First-principles data

HSE06 hybrid DFT predicts that PtRh2Mg5 (Pbam) has a density of states within about 0.4 eV of the Fermi level of 0.313 states/eV per atom.
HSEsol predicts that v(Ga)⁰ in GaPt2Mg (I4/mmm) (32-atom supercell) has a density of states within about 0.4 eV of the Fermi level of 0.181 states/eV per atom.
r2SCAN meta-GGA predicts that the (11-20) surface plane of HgNaF3 (R3c) (film 8.8 angstroms in thickness) has an ionization energy of 7.54 eV.
r2SCAN meta-GGA predicts that the (010) surface of SnGe4C (Cm) (5.7 Å film) has a surface energy of 0.94 J/m2.
DFT-LDA predicts that the (11-20) surface of Ga3Al2P4Sb (R3m) (7.9 Å film) (remark: doubtful: it includes the strain energy of another functional's geometry) has a surface energy of 0.84 J/m2.
PET-OMAD-S (machine-learned potential) gives Zn substituting for Ga in La2Cu2Ga (P4/mbm) (1 in 6) a substitution energy of 0.57 eV.
r2SCAN meta-GGA predicts that Pd4Co (C2/m) has a volume of 14.2 Å³/atom.
r2SCAN meta-GGA gives Rb incorporated on the K sublattice in Ag2K (No. 194) (sublattice concentration 1/12) a lattice constant a of 5.812 Å, a lattice constant c of 9.940 Å, a mean distance from the doped site to its 16 nearest neighbours of 3.526 Å and a change in volume per atom of 0.608 %.
r2SCAN meta-GGA predicts that v(Ni)⁰ (site 2 of 2) in ZnNi6Mn (P4/mmm) (32-atom supercell) has a mean outward shift of the defect site's first shell of neighbours of -0.017 Å and a largest shift of a host atom of 0.078 Å.
HSE06 hybrid DFT gives CrCa2PO7 (Cm) a calculated gap between filled and empty levels of 2.343 eV and a largest spin moment on one atom of 0.834 μB.
r2SCAN meta-GGA gives N(O) (1-fold site) in Cr2FeSrO8 (P-3) (1/24 substitution) a lattice constant a of 5.418 Å, a lattice constant c of 6.759 Å, a mean distance from the doped site to its nearest neighbour of 1.580 Å and a change in volume per atom of 0.582 %.
DFT (PBEsol) predicts that AlAuTi (P-6m2) has an elastic constant C13 of 82.42 GPa, an elastic constant C33 of 203.2 GPa, an elastic constant C44 of 62.28 GPa, a Poisson's ratio (Hill average) of 0.298, a longitudinal speed of sound in a polycrystal of 4.996 km/s and a transverse speed of sound in a polycrystal of 2.682 km/s.